Calculated properties

Compound	Symmetry	Functional	Result
trigonal NaCoBeH₆	P3m1	DFT-PBEsol	calculated band gap 2.09 eV
orthorhombic ScSBr	Cmcm	DFT-r2SCAN	calculated Kane energy of the transition across the least direct gap 0.00 eV